Computed values

Formula; Space group; System; Method; Remark; Result
gaseous BiBr3; -; name: bismuth tribromide; binary-encounter-Bethe (BEB) theory on Hartree-Fock orbitals with an ωB97M-V threshold; not checked against measurements; "peak electron-impact total ionization cross section (TICS) 16.1 Å²; electron impact energy at maximum σ_ion 60 eV"
Ca-Ge co-doped wurtzite AlN with 16.7% Ca and 16.7% Ge on the cation sites; -; fully relaxed Al32Ca8Ge8N48 supercell, one special quasi-random structure; r2SCAN+rVV10; -; "basal-plane static dielectric constant at fixed strain 9.20; ε_33^S (static) 10.47"
gas-phase dissociation SnCl4(OMe2) → SnCl3(OMe2) + Cl; -; -; r2SCAN-D4//ωB97X-D3(BJ); not checked against measurements; bond cleavage energy at 0 K 3.36 eV
Ba3CrN3; P63/m; r2SCAN structure; HSE06 + Boltzmann transport with a constant relaxation time; "the same calculation in r2SCAN missed its lab check on Hall coefficients for a constant mean free path; the structure isn't fully relaxed; a component's sign depends on the scattering that is assumed; so anisotropic that a polycrystal's value can lie far from the mean; numerically unsure, as it hardly conducts in one direction"; "weak-field ordinary Hall coefficient at 295 K with the magnetic field along the a axis 16.2 ×10⁻¹⁰ m³/C; normal Hall coefficient at 295 K in a weak magnetic field parallel to c (negative for n-type conduction) 614 ×10⁻¹⁰ m³/C; ordinary Hall effect (OHE) coefficient averaged over orientations at 295 K (weak field, negative for electrons) 215 ×10⁻¹⁰ m³/C"
C(CH2)CHCHCHCH ring adsorbed on Rh(111); -; -; optB88-vdW//rev-vdW-DF2; the same calculation in rev-vdW-DF2 missed its lab check; "E_ad (negative = bound) -3.53 eV; formation energy relative to CH4(g) and H2(g) 4.24 eV"
H loss from cyclo[C(CH2CH3)CH2CH2CHCHCH]* to the surface, giving cyclo[C(CH2CH3)CH2CHCHCHCH]* + H*, on Ru(10-15); -; -; harmonic transition-state theory on optB88-vdW//rev-vdW-DF2; the same calculation in rev-vdW-DF2 missed its lab check on barriers; "log10(k_f/s⁻¹) at 200 °C 10.6; log10(k_f/s⁻¹) at 300 °C 11.0; log10(k_f/s⁻¹) at 400 °C 11.3; log10(k_rev/s⁻¹) at 300 °C, per site at unit coverages 7.1; log10 of the fraction of gas-phase collisions with the surface that lead to reaction at 300 °C 0.0"
bare NiSi(010), in the setting Pnma, whose b is the shortest axis; -; B atom (bonded to 4 H and B, and to 2 Ni of the surface) of intact adsorbed B2H6, coverage 0.89 per nm²; PBEsol ΔSCF on r2SCAN+rVV10 geometries; "its lab check passed, but had no case like this; the thin slab distorts; the surface is metastable, as it has a lower form; at best metastable, as a reacted form is lower; a bond of the surface opens"; B 1s core-level binding energy relative to E_F (calibrated against one experimental peak) 190.58 eV
β-Si3N4; P6_3/m; Ta interstitial, 0 charge state, S = 1/2, symmetry close to S6; r2SCAN on HSE06 geometries; -; "net unpaired spin on all nitrogen atoms combined 0.22 electrons; net unpaired spin on all silicon atoms combined 0.02 electrons; net unpaired spin on all tantalum atoms combined 0.76 electrons"
non-crystalline InGaZnO4; -; "In atom (bonded to 5 O; 3.10 Å from the defect) at an O vacancy holding one H (charge -1; as H on metal; the missing O was bonded to 3 In; nearest metals In at 1.9 Å, In at 2.0 Å, In at 2.2 Å, Zn at 3.0 Å and In at 3.1 Å)"; HSE06 on r2SCAN geometries; "such values missed their lab check, which had only other elements; a learned potential made the glass; it may ionize in a larger cell; metals trap two of the electrons, and in HSE06 such forms are almost never as stable as charge +1"; quadrupole coupling constant C_Q of ¹¹⁵In 282 MHz
gas-phase dissociative ionization e⁻ + AlMe(SiH3) → AlMe + SiH3⁺ + 2 e⁻; -; -; r2SCAN-D4//ωB97X-D3(BJ); not checked against measurements; thermochemical onset at 0 K 9.97 eV
amorphous oxide with a metal composition of In:Ga:Zn = 5:1:6; -; O atom (of those within 4 Å) whose 1s level changes most at an O vacancy (charge +2); r2SCAN ΔSCF; "not checked against measurements; a learned potential made the glass; some sites aren't minima in HSE06; some sites include a lasting rearrangement of the glass"; O 1s XPS BE shift variability between sites (1 SD, n = 16) 0.50 eV
N DB with two Si back bonds near the Si2N2O/(001) Si interface; -; 4.6 Å into the amorphous Si2N2O from interface 1, total charge 0, reaction: N-H + H′2 → N-H′ + HH′; r2SCAN+rVV10; "one path at one site in one model; more than one step, with one saddle converged; not checked against measurements"; transition state (TS) energy with the non-interacting neutral passivated defect and H2 gas molecule as the reference 1.98 eV
16-formula-unit anatase TiO2 cell containing 1 Ca_Ti and 2 F_O; -; lowest-energy arrangement identified, zero stress, space group P-4m2; DD-PBE0 on r2SCAN+rVV10 geometries; not checked against measurements; computed E_gap 3.68 eV
zinc-blende AlAs; F-43m; N on As's site, neutral; HSE06 (partly with r2SCAN force constants) + T-matrix and Boltzmann transport; the same calculation in r2SCAN missed its lab check; "lattice thermal conductivity κ_L (300 K, 1e17 defects/cm³) 99.9 W/m-K; phonon heat conductivity for 1 × 10¹⁸ defects per cubic centimetre at 300 K 98.0 W/m-K; k_L (300 K, defect conc. 1e19 cm⁻³) 84.5 W/m-K; phonon thermal conductivity at 300 K and a defect density of 1 × 10²⁰ cm⁻³ 47.8 W/m-K; phonon heat conductivity for 1 × 10²¹ defects per cubic centimeter at 300 K 18.3 W/m-K"
isolated neutral Si–Ag diatomic system; -; most stable electronic state found, E = 0 for the dissociated atoms; scalar-relativistic Hartree-Fock; not checked against measurements; "V(r = 1.8 Å) 2.730 eV; V(r = 2 Å) 0.668 eV; V(r = 2.2 Å) -0.251 eV"
Si0.5Ge0.5(100)-(2×1), with one Cl on each dimer atom; -; "etch step (*Ge)SiCl3 → *GeCl + SiCl2(g) (SiCl2 leaving; once the site has reacted with 2 Cl2), at the Si that starts bonded to Cl at 2.07, Cl at 2.07, Cl at 2.08, Cl at 2.69 and Ge at 2.55 Å, whose 2.07 Å bond breaks, whose 2.55 Å bond breaks, 1.22 nm² cell"; r2SCAN+rVV10; "this method missed its lab check on barriers; includes the strain of a crowded layer; may include the relief of strain in an etched pit; one random arrangement of the alloy; other bonds change too"; transition-state energy relative to the adsorbed products 0.22 eV
(110) surface of tungsten carrying 8.0 O per nm² on the terrace; -; etch step *WO2 + *O → WO3(g) (the W is an adatom, and takes O from the terrace), cell area 1.13 nm²; RPBE//r2SCAN+rVV10; not checked against measurements; "reaction energy to the separated products 3.76 eV; reaction energy to the adsorbed products, before desorption 0.08 eV; desorption energy of the product molecule 3.68 eV; reaction energy to the most stable adsorbed product state found -0.31 eV; E_des (from the most stable adsorbed form found) 4.07 eV"
4H-SiC; -; substitutional Ge impurity at the Si site, global-minimum configuration found for each charge state; r2SCAN; not checked against measurements; "V_rel (q = 0) 3.0 Å^3; dE_f/dε for biaxial strain in the (001) plane, tension positive, q = 0 -78 meV/%; ∂E_form/∂ε for [100] uniaxial loading with free lateral relaxation, tensile strain positive, charge 0 -31 meV/%"
polar orthorhombic ZrO2 (space group Pca2_1) with 12.5% of the cations replaced by Y and 12.5% by Nb; -; σ = 0, one Zr24Y4Nb4O64 SQS supercell, coherent polarization reversal with polar/spacer layer exchange; r2SCAN+rVV10; -; "V‡ per cation site 34.39 Å^3; computed E_gap (at the transition state) 3.63 eV"
pyrrolidine adsorbed on α-cristobalite SiO2(101) with 4.9 single silanols per nm²; -; coverage 0.61 per nm², intact; r2SCAN+rVV10; -; "total Bader charge summed over the adsorbate atoms, net of nuclear charge 0.15 e; adsorption-induced change in vacuum level, ΔE_vac -0.48 eV"
reaction AlH(acac)* → Al(acac)* + H* on Co(0001); -; acac: acetylacetonate; harmonic transition-state theory on RPBE//rev-vdW-DF2; -; log10(k_rev/s⁻¹) at 300 °C, per site at unit coverages 12.1
bulk solid ZrF4; C2/c; etch reaction ZrF4(s) + 2 HCOOH(g) → ZrF2(HCOO)2(g) + 2 HF(g); ωB97M-V//r2SCAN+rVV10; only r2SCAN+rVV10 has a lab check's verdict; overall reaction energy, normalised to the number of atoms removed 2.96 eV
rock salt Al0.75Sc0.25N with Zn on 6.25% of the cation sites and compensating vacancies on 2.08% of the N sites; -; stress-free, one quasi-random Al33Sc12Zn3N47 cell; HSE06 on r2SCAN+rVV10 geometries; the same calculation in r2SCAN+rVV10 missed its lab check; energy relative to the wurtzite phase 159.3 meV per formula unit
OH-covered Cu2O(100) (5.6 bridging OH per nm²), a model for native Cu oxide; -; reaction O-H* + MoOCl4 → O-MoOCl3* + HCl, supercell area of 1.43 nm²; rev-vdW-DF2//r2SCAN+rVV10; "r2SCAN+rVV10 missed its lab check on barriers; a spin crossing wasn't calculated"; E_TS relative to the separated reactants -1.45 eV